DFT results

When monoclinic AsInP2Se6 (P2_1) is calculated with DFT (r2SCAN), the mh* (harmonic average over directions) is 0.604 m_0.